Simulation summary

Formula	System	Functional	Remark	Molar entropy of sublimation at T = 298 K and p = 1 bar [J/(mol K)]
solid Rh(acac)(C2H4)2	molecular crystal, space group Pnma, 4 formula units per primitive cell	rev-vdW-DF2	this method missed its lab check on differences between like compounds; probably too high, as the crystal has no thermal expansion or disorder	213